First-principles data

With PET-MAD-S 1.6 (machine-learned potential), we obtain for a (110)-oriented surface of orthorhombic K2LiInAs2 (Cmce) (t_film = 4.9 Å) a surface energy of 0.54 J/m².
With GGA-PBEsol, we obtain for a (100)-oriented surface of tetragonal Pd5Cu2Sb (I4/mmm) (t_film = 8.1 Å) a surface energy of 1.63 J/m².
Calculations on a (010)-oriented surface of monoclinic Ni3AgSn2Sb (Cm) (t_film = 6.2 Å) with MACE-MPA-0 (machine-learned potential) yield a surface energy of 0.84 J/m².
With GGA-PBEsol, we obtain for a (0001)-oriented surface of rhombohedral NiCu2Sn4 (R-3m) (t_film = 8.8 Å) a surface energy of 0.85 J/m².
With HSE, we obtain for the (010) surface of Cd2ZnS2Te (Imm2) (8.4 Å film) a surface energy of 0.33 J/m².
Calculations on the (010) surface of TiNbNi (Ima2) (12.1 Å film) with GGA-PBEsol yield a surface energy of 2.52 J/m².
Calculations on a (10-10)-oriented surface of trigonal palladium(II,IV) fluoride (P321) (t_film = 15.6 Å) with r2SCAN+SOC (remark: doubtful: it includes the strain energy of another functional's geometry) yield a surface energy of 0.39 J/m².
Calculations on a (010)-oriented surface of orthorhombic Ca2PtAu (Amm2) (t_film = 3.9 Å) with r²SCAN yield a surface energy of 0.85 J/m².